Simulation summary

GGA-PBEsol run on ordered Sr₂.₅Ca₀.₅Cd₂ [P4/mmm], ε_biax = -2% in the (001) plane finished: volume = 34 Å³/atom
GGA-PBEsol run on Fe4PtAl5 [P4/mmm] finished: mass density = 7.657 g cm⁻³, mean nearest-neighbour (NN) spacing = 2.471 Å, lattice parameter along the a axis = 2.888 Å, cell length c = 14.39 Å, mean distance d_avg of the 8 nearest atoms from the Pt site = 2.643 Å
MACE-MPA-0 (machine-learned potential) run on ordered SrPtSi₀.₅Ge₂.₅ [Amm2] finished: shear modulus (VRH average) = 31.52 GPa, VRH-averaged elastic modulus E = 82.79 GPa, ν (Hill average) = 0.313, aggregate compressional wave velocity VP = 3.888 km/s, isotropic aggregate VS = 2.028 km/s, Debye temperature ΘD from the average sound velocity = 245.9 K
sX-LDA run on Th₄N₂As₂SO [C222] finished: energy at which optical absorption first reaches 10 per micrometre = 1.486 eV, reflectance R at λ = 589 nm = 35.47 %, refractive index at 589 nm = 3.788, k (589 nm) = 0.747, refractive index at 193 nm = 1.678, k (193 nm) = 1.706
HSE06 run on Be2BO3H [R-3c], -3% biaxial strain in the (0001) plane finished: computed Eg (direct) = 7.883 eV, hole effective mass (harmonic mean over directions) = 1.403 m_0, energy difference ΔE with respect to the unstrained lattice = 24.83 meV atom⁻¹, mean in-plane stress (negative in compression) = -14.10 GPa
HSE06+D3(BJ) run on PtV₂S₆ [C2/m] finished: computed Eg = 0.0 eV
r²SCAN run on ordered Ge₁.₂₅Si₁.₇₅C [Pm], under an applied pressure of 20 GPa finished: largest Si–ligand distance in the first coordination shell = 2.282 Å, (V − V0)/V0 = -12.35 %
PBEsol+SOC run on SrSnS₃ [Pm3̄m] finished: DOS within ~0.2 eV of EF = 0.442 states/eV per atom